Simulation summary

* Zr$_{4}$ON$_{3}$ (space group R$\bar{3}$m): r²SCAN ρ$_{calc}$ 7.27 g/cc, cohesion energy 7.09 eV/atom, electronic density of states at the Fermi level N(E$_{F}$) 0.339 per eV per atom
* Na$_{2}$ZrGe$_{2}$O$_{7}$ (space group P$\bar{1}$): r²SCAN+rVV10 ρ$_{calc}$ 4.11 g/cc, energy relative to the most stable decomposition products 10 meV atom⁻¹, cohesion energy 5.44 eV/atom
* RbSc$_{3}$Ti$_{2}$N$_{6}$ (space group P$\bar{3}$m1): r²SCAN ρ$_{calc}$ 4.66 g/cc, energy relative to the most stable decomposition products 15 meV atom⁻¹, cohesion energy 6.00 eV/atom
* La$_{4}$FeCo$_{3}$Si$_{4}$ (space group P$\bar{4}$2m): r²SCAN ρ$_{calc}$ 6.20 g/cc, energy relative to the most stable decomposition products 24 meV atom⁻¹, cohesion energy 5.04 eV/atom, electronic density of states at the Fermi level N(E$_{F}$) 0.42 per eV per atom
* AgCuCdGeSe$_{4}$ (space group I$\bar{4}$): r²SCAN+rVV10 ρ$_{calc}$ 5.75 g/cc, energy relative to the most stable decomposition products 13 meV atom⁻¹, cohesion energy 3.31 eV/atom
* K$_{7}$BaSbTe$_{3}$ (space group Immm): r²SCAN+rVV10 ρ$_{calc}$ 2.79 g/cc, energy relative to the most stable decomposition products 31 meV atom⁻¹, cohesion energy 2.71 eV/atom
* MnFe$_{6}$Si (space group Pm$\bar{3}$): r²SCAN ρ$_{calc}$ 7.34 g/cc, energy relative to the most stable decomposition products 126 meV atom⁻¹, cohesion energy 4.50 eV/atom, electronic density of states at the Fermi level N(E$_{F}$) 0.82 per eV per atom
* Ac$_{4}$Co$_{3}$GaO$_{12}$ (space group P$\bar{1}$): r²SCAN+U ρ$_{calc}$ 9.07 g/cc, energy relative to the most stable decomposition products 20 meV atom⁻¹
* CN4Nb4W (space group C2, monoclinic): r²SCAN ρ$_{calc}$ 9.60 g/cc, energy relative to the most stable decomposition products 57 meV atom⁻¹, cohesion energy 7.10 eV/atom, electronic density of states at the Fermi level N(E$_{F}$) 0.10 per eV per atom
* TlLu7Ge4O20 (space group Pc): r²SCAN ρ$_{calc}$ 7.65 g/cc, energy relative to the most stable decomposition products 30 meV atom⁻¹, cohesion energy 6.16 eV/atom
* LaMnSb2 (space group P4/nmm): r²SCAN ρ$_{calc}$ 6.78 g/cc, energy relative to the most stable decomposition products 27 meV atom⁻¹, cohesion energy 3.92 eV/atom, electronic density of states at the Fermi level N(E$_{F}$) 0.22 per eV per atom
* Th3GeSi4 (space group Amm2): r²SCAN ρ$_{calc}$ 8.25 g/cc, energy relative to the most stable decomposition products 42 meV atom⁻¹, cohesion energy 5.70 eV/atom, electronic density of states at the Fermi level N(E$_{F}$) 0.66 per eV per atom
* ZnMo$_{2}$O$_{7}$ (space group Pa$\bar{3}$): r²SCAN ρ$_{calc}$ 3.48 g/cc, energy relative to the most stable decomposition products 37 meV atom⁻¹, cohesion energy 5.24 eV/atom
* DyCuO$_{2}$ (space group R$\bar{3}$m): HSE ρ$_{calc}$ 6.97 g/cc, energy relative to the most stable decomposition products -11 meV atom⁻¹
* Nb2Ni8TlSb2 (space group I4/mmm): r²SCAN ρ$_{calc}$ 8.83 g/cc, cohesion energy 4.60 eV/atom, electronic density of states at the Fermi level N(E$_{F}$) 0.471 per eV per atom
* Li4GaAl3O8 (space group C2): r²SCAN ρ$_{calc}$ 3.01 g/cc, energy relative to the most stable decomposition products 15 meV atom⁻¹, cohesion energy 5.43 eV/atom